Computed values

* Bi4AgNa3 (No. 123): r²SCAN+rVV10 density 7.80 g/cm³, energy above competing phases 66 meV/atom, cohesive energy 2.32 eV/atom, states at Fermi level 0.39 per eV per atom
* Tl6O2Se (No. 157): HSE06 theoretical least direct gap 1.34 eV
* Re3Na2O9 (No. 164): r2SCAN density 7.51 g/cm³, energy above competing phases 25 meV/atom, cohesive energy 5.45 eV/atom, states at Fermi level 0.27 per eV per atom
* Zr2TaCN2 (I4/mmm): PBEsol, quasi-harmonic to first order mean linear thermal expansion at 300 K by PBEsol 6.3 10⁻⁶/K, mean linear thermal expansion from 300 to 1000 K by PBEsol 7.4 10⁻⁶/K, mean Grüneisen parameter at 300 K by PBEsol 1.87
* Cu2HoBaO5 (No. 123): r2SCAN (remark: 4f levels left out) theoretical band gap 0.00 eV
* Be2CuRu (No. 225): isotropic Eliashberg theory in PBEsol superconducting temperature by isotropic Eliashberg theory 0.0 K
* HgRb2Cs2O2 (No. 156): r2SCAN formation energy -0.91 eV per atom
* InNi5P (No. 123): linear response in PBEsol electron-phonon coupling λ 0.09
* Zn2PCl (No. 156): r²SCAN+rVV10 formation energy -0.57 eV per atom
* CrVB2 (No. 38): r2SCAN width of the hyperbolic range of photon energy 0.00 eV, chroma C* 7, lightness L* 77, redness a* 3, yellowness b* 6, least plasma energy over polarisations 4.25 eV
* ZnNa2NCl (No. 123): r²SCAN+rVV10 with independent particles and HSE06's gap, at long wavelengths long-wave birefringence by independent particles 0.314, long-wave refractive index by independent particles 1.91
* Cu2YNaO4 (No. 123): r²SCAN, harmonic lowest optical phonon at Γ (negative if imaginary) by r2SCAN 122 cm⁻¹, highest phonon at Γ without the LO shift by r2SCAN 604 cm⁻¹, lowest phonon among the waves that double the cell (negative if imaginary) by r2SCAN 38 cm⁻¹, most imaginary phonon (negative, or 0 if there is none) by r2SCAN 0 cm⁻¹, top of the phonon spectrum by r2SCAN 621 cm⁻¹, mean phonon frequency by r2SCAN 294 cm⁻¹